DFT results

With HSE12s, we obtain for SrIr2SnSb (P4/nmm) a calculated band gap of 0.00 eV. Calculations on Mg_Si (site 2 of 4) in SiO2 (P1) (site fraction 1/8) with DFT (LDA) yield a net spin moment of the cell of 2 μB and a largest spin moment on one atom of 0.359 μB. Calculations on neutral Vac_Te (site 4 of 6) in HfZrPtTe6 (P3m1) (36 atoms per supercell, pure elements as reference) with rVV10 yield a formation energy of 1.56 eV. With AM05, we obtain for N_C in V3SiC (Cmcm) (site fraction 1/6) a density of states within about 0.4 eV of the Fermi level of 0.643 states/eV per atom. Calculations on a (101) thin film of BaCaAsF (slab thickness of about 8 Å, indexed in the ordered cell, Ca atoms nearest the surface replaced with Zn) with hybrid DFT (HSE06) yield an electron affinity of 2.76 eV. Calculations on neutral Cu_i in Ba8RhAu2Cu (P2/m) (24 atoms per supercell, pure elements as reference) with DFT (r2SCAN) yield a formation energy of 0.59 eV. With hybrid DFT (HSE06), we obtain for TlLaCu2Cl6 (R-3) a median energy of the optical transitions of 9.550 eV. With hybrid DFT (HSE06), we obtain for C_Ge (next to 3 Si and 1 Sn) in ordered Sn0.125Ge0.25Si0.625 (Pm) (site fraction 1/8) a calculated widest gap near the Fermi level of 0.617 eV and a calculated gap between filled and empty levels of 0.617 eV.